Simulation summary

1. InTlO2 in #166: an independent-particle absorption spectrum (r²SCAN+rVV10, shifted to HSE06's gap) theoretical blueshift of the optical absorption onset from the electronic band gap 0.77 eV, birefringence at a wavelength of 589 nm 0.214, n at 589 nm 3.01
2. Sc6N5 in C2/m: DFT-r2SCAN G-modulus 137 GPa, Young's modulus 325 GPa
3. Ba2SrIr2O9 in P63/mmc, (0001) surface: DFT-r2SCAN specific surface energy 0.48 J/m²
4. ZnRaCl2F2 (010) in #36: DFT-r2SCAN E_vac − E_VBM 7.43 eV
5. Cd3Mg5Cu2I18 in #150, temperature: 300: self-consistent phonons (a learned potential corrected by r²SCAN+rVV10, on DFT's structure as the potential relaxed it when warm) static ω_min in the supercell (SCPH, r2SCAN-corrected ML potential, T = 300 K) 16 cm⁻¹, lowest static phonon frequency among unit-cell-doubling modes at 300 K from SCPH using an r²SCAN-corrected interatomic potential 16 cm⁻¹, static frequency of the lowest Γ-point optical phonon at 300 K from SCPH with an r2SCAN-corrected potential 30 cm⁻¹, lowest optical phonon frequency at q = 0 in the static limit, if the mode is polar, at 300 K from SCPH with a machine-learned potential corrected to r2SCAN 30 cm⁻¹, σ^A (300 K, SCPH, r²SCAN+rVV10-corrected ML potential) 0.33, vibrational free energy at 300 K from SCPH with an r2SCAN-corrected potential -64.9 meV per atom
6. In6AsP5 (10-10) in #157: r²SCAN+rVV10 specific surface energy 0.76 J/m²
7. TcMoB4 (012) in #59: DFT-r2SCAN vacuum work function 4.66 eV
8. CaMg2Sb2 in P-3m1: DFT-HSE06 net magnetization 0.00 Bohr magnetons per atom
9. Ca5As3 in P63/mcm: DFT-r2SCAN E_f -1.31 eV atom⁻¹
10. NdSi3O in #164: DFT-HSE06 (remark: 4f levels left out) theoretical direct gap Eg^dir 1.40 eV
11. Mg2Si5O12 in #13: DFT-r2SCAN mass density 2.93 g/cc, E_hull (compound itself excluded from the hull) 42 meV per atom, atomization energy per atom 6.21 eV atom⁻¹
12. Hf8O15 in #44: DFT-r2SCAN mass density 10.52 g/cc, E_hull (compound itself excluded from the hull) 87 meV per atom, atomization energy per atom 7.70 eV atom⁻¹
13. LiSe in #194: r²SCAN+D4 G-modulus 17 GPa, Young's modulus 44 GPa
14. K2CsP in #164: r²SCAN+rVV10 net magnetization 0.00 Bohr magnetons per atom
15. SrBaSi in #62, temperature: 300: DFT-r2SCAN max. principal κL (300 K, BTE, r2SCAN) 1.36 W/(m·K), direction-averaged phonon thermal conductivity of the isotopically pure crystal at 300 K from the Boltzmann transport equation with r2SCAN 1.26 W/(m·K), 4ph scattering rate Γ_4ph normalised by the total rate for heat-carrying modes at 300 K (BTE with r2SCAN force constants) 13.1 %, phonon mean free path at 50% cumulative lattice thermal conductivity at 300 K (BTE, r2SCAN) 18.2 nm, κph,a (300 K, r2SCAN BTE) 1.09 W/(m·K), κph(300 K) parallel to b from the Peierls–Boltzmann equation at the r²SCAN level 1.36 W/(m·K)
16. Zn3CaO4 (110) in #31: DFT-r2SCAN specific surface energy 1.03 J/m²
17. Ba2O in #129: Meep, on r²SCAN wire-grid polarizer extinction ratio at 365 nm 0.7 dB, wire-grid polarizer transmittance at 365 nm 43 %
18. ZnTi4B6 in #65: DFT-r2SCAN volume 9.7 Å^3/atom
19. Nb2TiZrO6N2 in #2: DFT-r2SCAN G-modulus 90 GPa, Young's modulus 235 GPa
20. La2Ca2Li12Te3 in #129, wavelength: 800, thickness: 10: DFT-PBEsol variation of reflectance R with polarisation at 800 nm 3 points
21. YGeTaO6 in #149: DFT-r2SCAN bulk elastic modulus 172 GPa
22. Cu6Rb4O5 in #176: r²SCAN+U mass density 4.50 g/cc, E_hull (compound itself excluded from the hull) 36 meV per atom
23. ZnCdAs4 in #14: r²SCAN+rVV10 volume 24.9 Å^3/atom
24. Sc3O4 in #227: DFT-PBEsol volume 12.2 Å^3/atom